Task: estimate the rev-vdW-DF2 result for RhCl(CO)2 adsorbed on Al/Rh-terminated RhAl(110) precovered with 4.0 C2H5 per nm² (1.01 nm² cell).
Answer: Rh-Cl bond length within the adsorbate 2.42 Å